Compound & System & Functional & Remark & Result \\
\hline
TiN(111), with a full layer of NH in the places of the next N & reaction N-H* + MoOCl4 → N-MoOCl3* + HCl, 0.93 nm² cell, gas at 10 Pa & transition-state theory on optB88-vdW//r2SCAN+rVV10 & r2SCAN+rVV10 missed its lab check on sticking probabilities; its electronic state is in doubt; the path was followed in a higher electronic state; the saddle may be that of another motion & base-10 logarithm of the reverse rate coefficient in s⁻¹ at 250 °C 6.5; lg of the reactive collision probability at the surface at 250 °C -0.1 \\
W (110), bare & reaction C4H11Si* → C4H9* + H2Si* at a full inhibitor layer of butylsilane (bound by SiH3(nBu) → SiC4H11* + ½ H2; 4.7 per nm²), 1.48 nm² cell & transition-state theory on optB88-vdW//r2SCAN+rVV10 & r2SCAN+rVV10 missed its lab check on layers' densities and losses; a higher saddle may lie on the way; the products may lie far above their lowest places; with estimated vibrations & base-10 logarithm of the reverse rate coefficient in s⁻¹ at 250 °C 9.0 \\
Ru (0001), bare & reaction [C4H11O3Si]H* + Hf(NMe2)4 → [C4H11O3Si]Hf(NMe2)3* + HNMe2 (Hf(NMe2)4 = tetrakis(dimethylamido)hafnium) at a full inhibitor layer of butyltrihydroxysilane (bound by Si(nBu)(OH)3 → SiC4H11O3* + ½ H2; 5.1 per nm²), 1.57 nm² cell, gas at 10 Pa & transition-state theory on rev-vdW-DF2//r2SCAN+rVV10 & not checked against measurements; a product has no bond to the surface, and might desorb; an unconfirmed saddle; with estimated vibrations & base-10 logarithm of the reverse rate coefficient in s⁻¹ at 250 °C 7.7 \\